Simulation summary

## cubic SrCl2
PBE results
direction-averaged hole mass m_h (harmonic mean): 1.115 mₑ

## orthorhombic yttrium scandium indium nitride (YScInN3) [No. 44]
PBE results
remark: doubtful: it includes the strain energy of another functional's geometry
ΔE_f: -1.11 eV per atom